DFT results

We ran r²SCAN on MgAg$_5$Zn$_6$ in Immm and found that its field gradient Vzz (Mg) is 0.44 ×10²¹ V/m², its field gradient's asymmetry (Mg) is 0.30, its quadrupole coupling size (Mg) is 2.12 MHz and its highest NQR line (Mg) is 0.625 MHz.
We ran r²SCAN on NiPtSn in P2$_1$/m and found that its mean Bader charge (Ni) is -0.04 e, its mean Bader charge (Pt) is -0.79 e and its mean Bader charge (Sn) is 0.83 e.
When Ba$_2$Ni$_3$Ga$_5$ in Ibam is calculated with r²SCAN, the mean Bader charge (Ba) is 1.20 e, the mean Bader charge (Ni) is -0.52 e and the mean Bader charge (Ga) is -0.17 e.
When LiRhSn4 in I4/mcm is calculated with r²SCAN, the absorption of a small sphere in water (400 to 700 nm) is 11 μm²/μm³ and the absorption of a small sphere in water (700 to 1350 nm) is 2.6 μm²/μm³.
We ran r2SCAN+rVV10 on Rb$_2$LaThS$_4$ in P2/m and found that its quadrupole coupling size (Th) is 806 MHz and its highest NQR line (Th) is 239 MHz.
We ran r²SCAN on Heusler Ru2TaGa in Fm-3m and found that its formation energy is -0.66 eV per atom.
When La$_2$Pd$_2$Al in Immm is calculated with r²SCAN, the shear modulus is 25.2 GPa, the Young's modulus is 68.6 GPa, the Poisson ratio is 0.36, the density is 7.39 g/cm³, the hydrostatic bulk modulus is 81.3 GPa and the universal anisotropy index is 0.19.
When Nb$_4$InSnC$_2$ in P$\bar{6}$m2 is calculated with r²SCAN, the elastic constant (C11) is 278 GPa, the elastic constant (C12) is 90.3 GPa, the elastic constant (C13) is 130 GPa, the elastic constant (C33) is 272 GPa and the elastic constant (C44) is 107 GPa.
We ran r²SCAN on ScRuAl$_5$ in P4/mmm and found that its formation energy is -0.56 eV per atom.
When MnCo3 in P4/mmm is calculated with r²SCAN, the plasma frequency is 5.82 eV, the rms Fermi velocity is 4.63 ×10⁵ m/s, the resistivity times mean free path is 9.33 ×10⁻¹⁶ Ω m², the lowest plasma frequency is 5.73 eV, the highest plasma frequency is 6.01 eV and the resistivity times mean free path along best axis is 8.46 ×10⁻¹⁶ Ω m².
When Ta$_2$MoCo in P4/mmm is calculated with r²SCAN, the electrons per atom (filled shells, Ta 5d) is 4.0, the band centre from the Fermi level (filled shells, Ta 5d) is -2.51 eV, the electrons per atom (filled shells, Mo 4d) is 5.4, the band centre from the Fermi level (filled shells, Mo 4d) is -2.27 eV, the electrons per atom (filled shells, Co 3d) is 7.7 and the band centre from the Fermi level (filled shells, Co 3d) is -2.64 eV.
When La$_3$Ni$_4$Zn$_2$ in C2/m is calculated with r²SCAN, the shear modulus is 24.2 GPa, the Young's modulus is 66.1 GPa, the Poisson ratio is 0.37, the density is 7.47 g/cm³, the hydrostatic bulk modulus is 81.5 GPa and the universal anisotropy index is 0.61.
When C$_{30}$H$_{12}$F$_6$N$_2$O$_2$S$_4$ in P$\bar{1}$ is calculated with r2SCAN+rVV10, the formation energy is -0.25 eV per atom.
When CoMnRuO6 in P42nm is calculated with r2SCAN+U, the magnetisation is 0.27 T and the spin polarisation at Fermi level is -61 %.
We ran r2SCAN+rVV10 on TlAgAcCl$_5$ in C2/c and found that its energy above hull is 142 meV/atom, its cohesive energy is 3.82 eV/atom, its density is 4.79 g/cm³ and its formation energy with spin-orbit coupling is -1.802 eV/atom.
When C28H32CdO9 in C2 is calculated with r2SCAN + SOC, the valence spin splitting is 0.00 meV and the conduction spin splitting is 0.00 meV.
We ran r²SCAN on Pt6B in Fddd and found that its mean Bader charge (Pt) is -0.11 e and its mean Bader charge (B) is 0.64 e.
We ran r²SCAN on cubic antiperovskite Ni$_3$ZnN and found that its plasma frequency is 3.74 eV, its rms Fermi velocity is 3.47 ×10⁵ m/s and its resistivity times mean free path is 12.8 ×10⁻¹⁶ Ω m².
When Sr$_2$ScPt$_4$Al$_3$ in P$\bar{4}$m2 is calculated with r²SCAN, the electrons per atom (filled shells, Sc 3d) is 1.8, the band centre from the Fermi level (filled shells, Sc 3d) is -2.60 eV, the electrons per atom (filled shells, Pt 5d) is 9.1, the band centre from the Fermi level (filled shells, Pt 5d) is -3.72 eV, the electrons per atom (filled shells, Al 3p) is 2.3 and the band centre from the Fermi level (filled shells, Al 3p) is -3.14 eV.
When Sc$_6$GaSe$_3$S$_2$ in C2/m is calculated with r²SCAN, the plasma frequency is 3.55 eV, the rms Fermi velocity is 4.37 ×10⁵ m/s, the resistivity times mean free path is 18.5 ×10⁻¹⁶ Ω m², the lowest plasma frequency is 2.60 eV, the highest plasma frequency is 3.94 eV and the resistivity times mean free path along best axis is 14.5 ×10⁻¹⁶ Ω m².
We ran r2SCAN+rVV10 on Eu4AsS3 in I4/mmm and found that its volume is 25.5 Å³ per atom.
We ran r²SCAN on Zr$_3$CuAl$_3$Ge$_2$ in P$\bar{6}$2m and found that its interband ε2 (3 eV) is 18 and its interband ε2 (5 eV) is 11.
We ran r2SCAN+rVV10 on C$_8$H$_{12}$CdN$_6$S$_4$ in P2$_1$/c and found that its energy above hull is 185 meV/atom, its cohesive energy is 4.34 eV/atom and its density is 1.95 g/cm³.
When Rb$_3$CuO$_2$ in P2$_1$/c is calculated with r²SCAN, the field gradient Vzz (Cu) is -10.9 ×10²¹ V/m², the field gradient's asymmetry (Cu) is 0.03, the quadrupole coupling size (Cu) is 57.8 MHz and the highest NQR line (Cu) is 28.9 MHz.